Within PET-OMat-S (machine-learned potential), cubic Mg6NSi2 [Fm-3m] is found to have a ΔE_f of -0.21 eV atom⁻¹. monoclinic Ir2RhTe6 [C2/m] was studied in DFT-LDA (remark: doubtful: it includes the strain energy of another functional's geometry), where its ΔE_f equals -0.35 eV atom⁻¹. BaSnS3 [Pnma] was studied in r2SCAN+D3(BJ), where its ΔE_f equals -1.45 eV atom⁻¹. tetragonal Cu4Y [I4/mmm] was studied in DFT-LDA (remark: doubtful: it includes the strain energy of another functional's geometry), where its ΔE_f equals -0.12 eV atom⁻¹. triclinic AgAl4Au3S2Te6 [P1] was studied in HSE06 hybrid DFT (remark: doubtful: it includes the strain energy of another functional's geometry), where its ΔE_f equals -0.48 eV atom⁻¹. tetragonal Hf3Mo4N4Ti [I4mm] was studied in GGA-PBEsol, where its ΔE_f equals -1.22 eV atom⁻¹. Within MACE-MPA-0 (machine-learned potential), orthorhombic GaPt2Sc2 [Immm] is found to have a ΔE_f of -1.06 eV atom⁻¹. Within DFT-LDA, MnSi2 [I4/mmm] (remark: doubtful: it includes the strain energy of another functional's geometry) is found to have a ΔE_f of -0.38 eV atom⁻¹. Within r2SCAN meta-GGA, monoclinic Cd4MgS3Te2 [Cm] is found to have a ΔE_f of -0.80 eV atom⁻¹. IrIn3 [Pnma] was studied in r2SCAN+D3(BJ)-ATM, where its ΔE_f equals -0.27 eV atom⁻¹. trigonal H6IrKPb [P3m1] was studied in r2SCAN meta-GGA, where its ΔE_f equals -0.21 eV atom⁻¹. Within vdW-DF-cx, monoclinic Ga2La5 [C2/c] (remark: doubtful: it includes the strain energy of another functional's geometry) is found to have a ΔE_f of -0.30 eV atom⁻¹. Within DFT-LDA, orthorhombic GaInTe5 [Cmc21] (remark: doubtful: it includes the strain energy of another functional's geometry) is found to have a ΔE_f of -0.16 eV atom⁻¹. rhombohedral AuPd2V [R3m] was studied in MACE-MPA-0 (machine-learned potential), where its ΔE_f equals -0.14 eV atom⁻¹. Within SevenNet-0 (machine-learned potential), trigonal CoCu3Ni4 [P3m1] is found to have a ΔE_f of 0.04 eV atom⁻¹. rhombohedral ordered In0.6Ga0.4N [R3m] was studied in GGA-PBEsol, where its ΔE_f equals -0.15 eV atom⁻¹. Within DFT-LDA, Nb8Rh [I4/mmm] (remark: doubtful: it includes the strain energy of another functional's geometry) is found to have a ΔE_f of -0.13 eV atom⁻¹. Within GGA-PBEsol, tetragonal ordered Ta0.25Nb0.75Ru [I4/mmm] is found to have a ΔE_f of -0.21 eV atom⁻¹. triclinic AlGaMgS2SeTe [P1] was studied in PET-OMat-S (machine-learned potential), where its ΔE_f equals -0.86 eV atom⁻¹. Within HSE06 hybrid DFT, tetragonal HfMoSi4 [P4/mmm] (remark: doubtful: it includes the strain energy of another functional's geometry) is found to have a ΔE_f of -0.43 eV atom⁻¹. Within r2SCAN meta-GGA, triclinic Fe3O12Sc4V [P-1] is found to have a ΔE_f of -2.81 eV atom⁻¹. triclinic Co2Ni5Rh4 [P-1] was studied in HSE06 hybrid DFT (remark: doubtful: it includes the strain energy of another functional's geometry), where its ΔE_f equals -0.11 eV atom⁻¹. tetragonal AsBaBiCu [P4/nmm] was studied in r2SCAN meta-GGA (remark: doubtful: it includes the strain energy of another functional's geometry), where its ΔE_f equals -0.64 eV atom⁻¹. Within r2SCAN+D3(BJ), trigonal GaHf6InN [P3m1] is found to have a ΔE_f of -0.62 eV atom⁻¹. Within DFT-LDA, ZnVO3 [Cmcm] (remark: doubtful: it includes the strain energy of another functional's geometry) is found to have a ΔE_f of -2.18 eV atom⁻¹. Within r2SCAN meta-GGA, monoclinic Mn2PdPtTe8 [C2/m] (remark: doubtful: it includes the strain energy of another functional's geometry) is found to have a ΔE_f of -0.33 eV atom⁻¹. Within r2SCAN+D3(BJ)-ATM, trigonal BaLi2Sb2Sr [P-3m1] is found to have a ΔE_f of -1.16 eV atom⁻¹. Within r2SCAN meta-GGA, orthorhombic BiCaLi [Pnma] is found to have a ΔE_f of -0.97 eV atom⁻¹. Within r2SCAN meta-GGA, tetragonal barium thioaluminate (BaAl2S4) [P4/nbm] is found to have a ΔE_f of -1.76 eV atom⁻¹. CdN6 [C2] was studied in PBEsol+D3(BJ) (remark: doubtful: it includes the strain energy of another functional's geometry), where its ΔE_f equals 0.37 eV atom⁻¹. In experiments on CdN6 (Pbca), the formation enthalpy is 107.8 kcal/mol (298 K). rhombohedral H4Hf4I4Se3Te [R3m] was studied in DFT-LDA (remark: doubtful: it includes the strain energy of another functional's geometry), where its ΔE_f equals -1.12 eV atom⁻¹. tetragonal ordered LaP0.5As0.5 [P4/mmm] was studied in OFR2 (remark: doubtful: it includes the strain energy of another functional's geometry), where its ΔE_f equals -1.72 eV atom⁻¹.